We ran r²SCAN+rVV10 on MnNiPbBi (P3m1) and found that its maximum on-site magnetic moment is 4.00 μ_B, its magnetic polarization J is 0.00 T, its magnitude of the spin polarisation of the Fermi-level density of states is 0.0 % and its min(E_non-FM) − EFM is -23 meV per magnetic atom. We ran DFT-HSE06 on hexagonal bromide of Millon's base and found that its computed band gap Eg is 2.15 eV.